DFT-PBEsol gives a (100) thin film of BaAgSb (around 7 Å in thickness, indices relative to the ordered structure's axes, outermost Ag exchanged for Au) a work function of 3.29 eV.
DFT (r2SCAN) gives a (10-10) thin film of Zr6AlAs2 (around 13 Å in thickness, indices relative to the ordered structure's axes, outermost Zr exchanged for Ti) a work function of 3.57 eV.
DFT (r2SCAN) predicts that the (11-20) facet of ordered Hf0.25Zr0.5Ti0.25N (space group P3m1, #156) (thickness t = 4.6 Å) has a work function of 3.71 eV.
v2-sregTM gives the (010) surface of HfZrGe2 (space group Pmc21) (16.0 Å film) a work function of 3.88 eV.
DFT-PBEsol predicts that the (10-10) facet of MoNi5 (space group P-62m, #189) (thickness t = 7.5 Å) has a work function of 4.91 eV.
HISS predicts that the (010) surface of Ag2AlTe3 (space group Cc) (19.9 Å film) has a work function of 6.00 eV.
DFT-PBEsol predicts that the (110) facet of Ba4Mg5Y (space group P4/mmm, #123) (thickness t = 8.7 Å) has a work function of 2.71 eV.
DFT-PBEsol predicts that the (001) facet of Ta4SiSe8 (space group F-43m, #216) (thickness t = 5.2 Å) has a work function of 4.52 eV.
vdW-DF2 predicts that the (10-10) facet of hexagonal Laves phase ZrV2 (thickness t = 8.9 Å) has a work function of 3.17 eV.
vdW-DF2 predicts that the (001) facet of Ni8Te (space group I4/mmm, #139) (thickness t = 7.2 Å) has a work function of 5.12 eV.
DFT-PBEsol predicts that the (10-10) facet of ScRu3Sn2 (space group P-3m1, #164) (thickness t = 3.9 Å) has a work function of 3.17 eV.
DFT (r2SCAN) gives the (100) facet of CaYZn4 (space group Immm, #71) (thickness t = 8.8 Å) a work function of 3.69 eV.
DFT-PBEsol gives a (100) thin film of Ru5Rh (film thickness ca. 12 Å, Miller–Bravais indices {10-11} in the hexagonal parent, Co substitution at the outermost Ru positions) a work function of 5.06 eV.
DFT-PBEsol gives the (11-20) surface of Zr2PbC (space group P63/mmc) (5.1 Å film) a work function of 3.32 eV.
HSE12s gives the (10-10) facet of NiAs-type nickel polonide (thickness t = 14.4 Å) a work function of 4.47 eV.
HISS gives the (100) facet of Zr4NiCu (space group I422, #97) (thickness t = 13.1 Å) a work function of 3.10 eV.